Computed values

α-LiAlO2 in R-3m, Ge substituting for Al, under +1% of biaxial strain in the (0001) plane ({111} on the underlying cubic axes), 1 in 13
functional: DFT-PBEsol
substitution energy: 6.08 eV

LiAlS2 in R3m, Sn atom occupying an Al lattice site (SnAl), site fraction 1/7
functional: DFT-PBE
remark: doubtful: it includes the strain energy of another functional's geometry
substitution energy: 2.10 eV

ordered Ba0.5Sr0.5O in P4/mmm, Y atom occupying a Ba lattice site (YBa), site fraction 1/8
functional: vdW-DF-cx
remark: doubtful: it includes the strain energy of another functional's geometry
substitution energy: -1.04 eV

SrZn2P2 in P-3m1, Ge atom occupying a P lattice site (GeP), site fraction 1/12
functional: DFT-PBEsol
substitution energy: 1.59 eV

KSrNbPO6 in F-43m, Ta atom occupying a Nb lattice site (TaNb), site fraction 1/4
functional: WC
remark: doubtful: it includes the strain energy of another functional's geometry
substitution energy: -0.14 eV

GaAl3B2N6 in Cm, Sn atom occupying an Al lattice site (SnAl) (site 3 of 3), site fraction 1/9
functional: DFT-PBEsol
substitution energy: 5.99 eV

monoclinic HfO2 in P21/c, Bi substituting for Hf, 1 in 8
functional: DFT-r2SCAN
remark: doubtful: it includes the strain energy of another functional's geometry
substitution energy: 9.33 eV

Nb2CP in P6_3/mmc, N atom occupying a C lattice site (NC), site fraction 1/8
functional: DFT-PBEsol
substitution energy: -0.75 eV

Hf3ZrSe8 in P2/m, As substituting for Se (site 2 of 4), 1 in 16
functional: r2SCAN+rVV10
remark: doubtful: it includes the strain energy of another functional's geometry
substitution energy: 2.28 eV

HfTiSi2 in P21/m, V substituting for Hf, 1 in 8
functional: DFT-PBE
substitution energy: 1.03 eV

hcp Pt, substitutional Au (AuPt), site fraction 1/36
functional: DFT-PBE
substitution energy: 0.29 eV

ZrSiS in Cmme, Se atom occupying a S lattice site (SeS), +1.6% (110) epitaxial strain, dopant fraction 1/8
functional: DFT-PBEsol
substitution energy: 0.51 eV